DFT results

compound & system & method & d_Ga-N (new bond, final state) [angstrom] & d_C-Ga (new bond, final state) [angstrom] \\
\hline
adsorbate-free GaN(10-10) with one Mg incorporated in the top layer at the closest like site not bonded to the reaction center & reaction Ga(CH3)3(g) → Ga(CH3)2* + CH3* (dissociative adsorption; Ga(CH3)2 goes to the N atom and CH3 to the Ga atom) at two bonded surface atoms (bare Ga and bare N), cell cross-section 1.32 nm² parallel to the surface & r2SCAN+rVV10 & 1.90 & 1.98 \\